Simulation summary

- monoclinic Cu2Ru3O8 in C2/m, no. 12, (310) slab, terminated by O over RuO: r2SCAN workfunction 5.63 eV
- orthorhombic EuNiSi2 in Cmcm, no. 63, (110) slab, terminated by Eu over Si: r2SCAN workfunction 2.79 eV
- Nb2CrB2 in P4/mbm, (201) surface, ending in B over Nb: r2SCAN workfunction 4.35 eV
- NbReSi in Ima2, (011) surface, ending in half a plane of Nb over 2 Nb: r2SCAN workfunction 4.01 eV
- monoclinic SrLa3Cr4O12 in Cm, no. 8, (110) slab, terminated by 2 O over O, SrLaCr2, O, 2 O, 2 O and O: r2SCAN workfunction 4.77 eV
- hexagonal Co3Ru in P-6m2, no. 187, (0001) slab, terminated by Co over Co and Co: r2SCAN workfunction 4.70 eV
- Co5Ga6 in Immm, (101) surface, ending in 2 Ga over 2 Co, 2 Ga and 2 Co: r2SCAN workfunction 4.38 eV
- cubic Laves phase ZrCo2, (111) slab, terminated by Zr over Co: r2SCAN workfunction 3.87 eV
- 3R-CaGe2, (10-14) slab, terminated by Ge over Ca: r2SCAN workfunction 3.35 eV
- orthorhombic MoCo2B4 in Immm, no. 71, (112) slab, terminated by B over CoB: r2SCAN workfunction 5.00 eV
- cubic Ni2FeO4 in Fd-3m, no. 227, (111) slab, terminated by O (out of 3 O) over O: r2SCAN workfunction 6.62 eV
- rhombohedral BiScS2 in R-3m, no. 166, (0001) slab, terminated by S over Sc: r2SCAN workfunction 7.39 eV
- tetragonal Y4HfN5 in I4, no. 79, (101) slab, terminated by half a plane of N over Y and N: r2SCAN workfunction 2.70 eV
- La3Nb2N6 in I4/mmm, (103) surface, ending in La over 2 N: r2SCAN workfunction 2.72 eV
- cubic Hf6Rh7Al16 in Fm-3m, no. 225, (100) slab, terminated by 4 Al over Hf: r2SCAN workfunction 4.27 eV
- Sc3SiS2 in Immm, (001) surface, ending in ScS over ScSi: r2SCAN workfunction 2.72 eV
- orthorhombic Hf3CN2 in Immm, no. 71, (001) slab, terminated by HfN over HfC: r2SCAN workfunction 2.81 eV
- Pr3Ag4Sn4 in Immm, (001) surface, ending in Pr over 2 Ag: r2SCAN workfunction 2.78 eV
- Sc2RuIn in P4/mmm, (100) surface, ending in half a plane of Sc over RuIn: r2SCAN workfunction 3.04 eV
- monoclinic Sc2Zr3C4 in C2/m, no. 12, (31-2) slab, terminated by Sc over Zr3C4: r2SCAN workfunction 3.53 eV
- tetragonal YPd2GeSi in I4mm, no. 107, (101) slab, terminated by Pd over Ge: r2SCAN workfunction 4.82 eV
- Mo6Fe7 in R-3m, (01-12) surface, ending in Mo2Fe2 over Fe, Mo, Fe, Mo, Fe, Mo2Fe2 and MoFe2: r2SCAN workfunction 4.44 eV
- cubic CrIr3 in Pm-3m, no. 221, (100) slab, terminated by 2 Ir over CrIr: r2SCAN workfunction 5.34 eV
- hexagonal InTi4N3 in P63/mmc, no. 194, (0001) slab, terminated by In over Ti: r2SCAN workfunction 3.84 eV
- Zr2CuSb3 in P-4m2, (100) surface, ending in ZrSb2 over ZrCuSb: r2SCAN workfunction 4.08 eV
- orthorhombic MgZr3PdPt2In2 in Amm2, no. 38, (011) slab, terminated by half a plane of In over Pt: r2SCAN workfunction 4.37 eV
- Zr6FeSb2 in P-62m, (11-20) surface, ending in Zr over 2 Zr: r2SCAN workfunction 3.47 eV
- tetragonal La2Pd4InSn3 in P-4m2, no. 115, (100) slab, terminated by LaPd2InSn over LaPd2Sn2: r2SCAN workfunction 4.01 eV
- Zr3Cu4Si4 in Immm, (001) surface, ending in ZrSi2 over Zr: r2SCAN workfunction 4.48 eV
- trigonal Ti9O2N4 in P-3c1, no. 165, (10-10) slab, terminated by Ti2.5O2 (out of Ti3O2) over Ti3N2: r2SCAN workfunction 3.32 eV
- tetragonal ordered Mg0.5Zn1.5Hf in P4/mmm, no. 123, (101) slab, terminated by Zn (out of MgZn) over HfZn: r2SCAN workfunction 4.15 eV
- tetragonal Ni5InP in P4/mmm, no. 123, (100) slab, terminated by half a plane of Ni2In over Ni3P: r2SCAN workfunction 4.36 eV